Computed values

We ran r2SCAN on an Au interstitial defect in rutile MgF$_2$ (#136) (remark: the guest may have taken a host atom's site) and found that its distance from the Au atom to its nearest neighbour, F (charge +3) is 1.90 Å and its distance from the Au atom to its nearest neighbour, F (charge +2) is 2.02 Å.